DFT results

PdPt$_{2}$Co$_{3}$O$_{6}$ (space group C2/m, No. 12) was studied in PBEsol (remark: doubtful), where its average DOS within approximately ±0.4 eV of the Fermi level equals 0.270 states/eV per atom.
Within PBE, a $\mathrm{Ag_{In}}$ center in LuAu$_{2}$In (space group Fm$\bar{3}$m, No. 225) (on 1 of 8 sublattice sites) is found to have an average DOS within approximately ±0.4 eV of the Fermi level of 0.400 states/eV per atom.
A $\mathrm{Nb_{Mo}}$ center in MoP (space group P3m1, No. 156) (1-in-18 doping, with +1.2% equibiaxial strain parallel to (0001)) was studied in PBEsol, where its average DOS within approximately ±0.4 eV of the Fermi level equals 0.424 states/eV per atom.
Si$_{4}$CGe$_{3}$ (space group Amm2, No. 38) was studied in PBEsol, where its average DOS within approximately ±0.4 eV of the Fermi level equals 0.152 states/eV per atom.
A $\mathrm{As_{Si}}$ center (next to 6 Ni and 4 Si) in Ni$_{4}$GeSi$_{3}$ (space group Pmm2, No. 25) (As doping level: 16.7%) was studied in PBEsol, where its average DOS within approximately ±0.4 eV of the Fermi level equals 0.373 states/eV per atom.
Ni$_{3}$IrGe$_{2}$Si$_{2}$ (space group I4mm, No. 107) was studied in PBE, where its average DOS within approximately ±0.4 eV of the Fermi level equals 0.247 states/eV per atom.
A $\mathrm{V_{C}}^{0}$ center (site 1 of 3) in Zr$_{2}$W$_{2}$C$_{3}$ (space group R3m, No. 160) (simulation box of 28 atoms) was studied in r²SCAN, where its average DOS within approximately ±0.4 eV of the Fermi level equals 0.365 states/eV per atom.
ZnAg$_{3}$ (space group P6$_{3}$/mmc, No. 194) was studied in r²SCAN, where its average DOS within approximately ±0.4 eV of the Fermi level equals 0.263 states/eV per atom.
Within LDA, a neutral B interstitial in rock-salt HfC (space group Fm-3m) (32-atom cell) is found to have an average DOS within approximately ±0.4 eV of the Fermi level of 0.189 states/eV per atom.
Within PBE, Cu$_{3}$InGa$_{2}$S$_{3}$Se$_{3}$ (space group P31m, No. 157) is found to have an average DOS within approximately ±0.4 eV of the Fermi level of 0.263 states/eV per atom.
Within r2SCAN+rVV10, As substituting for Si (next to 1 Ni, 5 Pt and 2 Si) in NiPt3Si4 (space group Pm) (12.5% As) is found to have an average DOS within approximately ±0.4 eV of the Fermi level of 0.296 states/eV per atom.
IrPtO$_{4}$ (space group P$\bar{4}$2$_{1}$m, No. 113) was studied in PBE, where its average DOS within approximately ±0.4 eV of the Fermi level equals 0.545 states/eV per atom.
Within PBEsol+SOC, a two-dimensional (2D) nanosheet of TiSe$_{2}$ is found to have an average DOS within approximately ±0.4 eV of the Fermi level of 0.301 states/eV per atom.
A $\mathrm{V_{B}}^{0}$ center (site 4 of 4) in WRe$_{3}$B$_{8}$ (space group Cm, No. 8) (simulation box of 24 atoms) was studied in optB88-vdW, where its average DOS within approximately ±0.4 eV of the Fermi level equals 0.324 states/eV per atom.
A $\mathrm{As_{Si}}$ center (next to 4 Co) in CoNiSi$_{4}$ (space group P4/nmm, No. 129) (on 1 of 32 sublattice sites) was studied in LDA, where its average DOS within approximately ±0.4 eV of the Fermi level equals 0.190 states/eV per atom.
Within PBE, a $\mathrm{Ga_{Si}}$ center in orthorhombic PtSi (space group Pnma, No. 62) (Ga doping level: 25%) is found to have an average DOS within approximately ±0.4 eV of the Fermi level of 0.226 states/eV per atom.
A $\mathrm{V_{Zr}}^{0}$ center in C15 ZrMo$_{2}$ (space group Fd$\bar{3}$m, No. 227) (simulation box of 24 atoms) was studied in LAK, where its average DOS within approximately ±0.4 eV of the Fermi level equals 0.779 states/eV per atom.
Within PBEsol, a $\mathrm{Li_{Ni}}$ center in L21 Ni$_{2}$MnSb (Li doping level: 25%) is found to have an average DOS within approximately ±0.4 eV of the Fermi level of 0.448 states/eV per atom, a spin polarization ratio near the Fermi energy of -10.50 %, a cell spin magnetic moment of 8.451 μB and a maximum local spin moment of 3.658 μB.
A $\mathrm{Sc_{Zr}}$ center in Hf$_{3}$Zr$_{2}$N$_{5}$ (space group C2/m, No. 12) (on 1 of 6 sublattice sites) was studied in r²SCAN, where its average DOS within approximately ±0.4 eV of the Fermi level equals 0.293 states/eV per atom.
A $\mathrm{Ag_{Pt}}$ center in PtPdSi (space group I$\bar{4}$m2, No. 119) (on 1 of 8 sublattice sites) was studied in PBEsol, where its average DOS within approximately ±0.4 eV of the Fermi level equals 0.433 states/eV per atom.
A $\mathrm{P_{B}}$ center in hexagonal RhB (on 1 of 16 sublattice sites) was studied in PBE, where its average DOS within approximately ±0.4 eV of the Fermi level equals 0.206 states/eV per atom.
khatyrkite (Al$_{2}$Cu) was studied in PBEsol, where its average DOS within approximately ±0.4 eV of the Fermi level equals 0.346 states/eV per atom.
A $\mathrm{Cu_{Ni}}$ center in NiAl$_{3}$ (space group P$\bar{6}$m2, No. 187) (Cu doping level: 25%) was studied in PBEsol, where its average DOS within approximately ±0.4 eV of the Fermi level equals 0.420 states/eV per atom.
A $\mathrm{Al_{Si}}$ center (site 6 of 7) in W$_{3}$MoGeSi$_{7}$ (space group Pm, No. 6) (Al doping level: 14.3%) was studied in LAK, where its average DOS within approximately ±0.4 eV of the Fermi level equals 0.234 states/eV per atom.